Calculated properties

- cubic Pd3Rh (No. 221): r2SCAN shortest Rh–Pd bond length 2.75 Å
- monoclinic Ca2GaPt2Sn3 (No. 8): r2SCAN shortest Pt–Ga bond length 2.64 Å, shortest Pt–Sn bond length 2.73 Å, shortest Ca–Pt bond length 2.97 Å
- cubic AlV6W (No. 200): r2SCAN calculated SOC-corrected band gap 0.00 eV
- orthorhombic AgSc3 (No. 71): r2SCAN B_0 66 GPa
- orthorhombic Al2Pd8Sc (No. 71): r2SCAN 11 component of the elastic stiffness tensor in Voigt notation 225 GPa, 12 component of the elastic stiffness tensor in Voigt notation 131 GPa, 13 component of the elastic stiffness tensor in Voigt notation 130 GPa, 22 component of the elastic stiffness tensor in Voigt notation 213 GPa, 23 component of the elastic stiffness tensor in Voigt notation 129 GPa, 33 component of the elastic stiffness tensor in Voigt notation 197 GPa
- Ba2Cu2NiF12 (P-1): r2SCAN+U μ_Cu 1.17 μB, μ_Ni -1.60 μB
- Ra2CoReO6 (Fm-3m): r2SCAN+U average volume per atom 14 Å³/atom
- rhombohedral scandium (Sc) (No. 166): r2SCAN ⟨V_Bader⟩(Sc) 23.2 Å^3